Computed values

Task: estimate the PBEsol on HSE06 geometries result for the point defect Mo_i in wurtzite gallium mononitride (space group P6_3mc, #186) (charge +1, spin 1/2, about C3v symmetry, nucleus: Ga with 4 N at 1.92 to 1.95 Å, 4.13 Å from the atom with the most spin, mean of 3 alike) (remark: the isotropic part lacks core polarization).
Answer: isotropic ⁶⁹Ga hyperfine coupling a -3.83 MHz and axial ⁶⁹Ga hyperfine coupling b (A∥ = a + 2b) 1.06 MHz

Task: estimate the PBEsol on HSE06 geometries result for a Ga_As-B_Ga pair in ZB gallium monoarsenide (charge +1, spin 1/2, about Cs symmetry, nucleus: Ga with 4 As at 2.45 to 2.48 Å, 6.08 Å from the atom with the most spin, mean of 2 alike) (remark: probably depends on the cell's size; the isotropic part lacks core polarization).
Answer: isotropic ⁶⁹Ga hyperfine coupling a 19.2 MHz and axial ⁶⁹Ga hyperfine coupling b (A∥ = a + 2b) 4.31 MHz

Q: What does DD-PBE0 on HSE06 geometries give for the point defect As_Ga in beta-gallium sesquioxide (charge +1, spin 1/2, on the Ga site with 4 O at a mean 1.84 Å, about Cs symmetry, nucleus: Ga with 4 O at 1.83 to 1.86 Å, 5.89 Å from the atom with the most spin) (remark: this charge is never the stable one; the isotropic part lacks core polarization)?
A: The isotropic ⁶⁹Ga hyperfine coupling a is 21.7 MHz and the axial ⁶⁹Ga hyperfine coupling b (A∥ = a + 2b) is 1.25 MHz.